First-principles data

LuOBiS2 (P4/nmm, No. 129) / r2SCAN+D3(BJ) (remark: without LO-TO splitting) / highest-frequency Γ mode without LO–TO splitting 537 cm⁻¹
Cr2K2Rb2O5 (P21/c, No. 14) / PBE+U / a-axis lattice constant 6.535 angstrom / b 6.285 angstrom / lattice constant c 10.40 angstrom / interaxial angle β in the conventional cell 104.8 °
NiIrFe2 (P2/m, No. 10) / GGA-PBEsol (remark: not the ground state) / ⟨d⟩ from the Ir site to its 12 NNs 2.556 angstrom
WSiC2 (Cm, No. 8), (001) biaxial strain, ε = -0.8% / r²SCAN / volume per atom 11.5 Å³ per atom
Sn2SSe (P4/nmm) / LDA / E_f -0.43 eV per atom
IrRu5MoW (Amm2, No. 38), shear strain of +1.2% between the [100] and [001] directions / r²SCAN / mean NN distance 2.669 angstrom / minimum first-shell distance around W 2.676 angstrom / maximum distance from W to its first-shell neighbors 2.764 angstrom
AlIn2Sc2N5 (C2/m, No. 12), uniaxial strain ∥ [010]: +1.5%, transverse dimensions constant / CHGNet 0.3.0 (machine-learned potential) / energy difference ΔE with respect to the unstrained lattice 1.907 meV atom⁻¹ / tension-positive uniaxial stress 3.352 GPa
PdPtSi2 (Pmc21, No. 26), (010) biaxial strain, ε = +3.6% / r²SCAN / maximum distance from Si to its first-shell neighbors 2.933 angstrom / lattice strain Δd/d_0 of the (010) planes -3.303 %
CrTiN2 (P-3m1, No. 164), (0001) biaxial strain, ε = +0.5% / PET-OMat-S (machine-learned potential) / energy difference ΔE with respect to the unstrained lattice 0.608 meV atom⁻¹ / avg. in-plane stress (+ = tension) 2.102 GPa
Al5Sb4Bi (I-4m2) / GGA-PBE / volume per atom 30.7 Å³ per atom
ordered Ge0.25Si0.75O2 (C2, No. 5), uniaxial strain ∥ [010]: -2.4% / GGA-PBEsol / computed minimum vertical band gap 4.776 eV
Mn5Co4Fe3 (Pmmm, No. 47) / MACE-MPA-0 (machine-learned potential) / B_0 110 GPa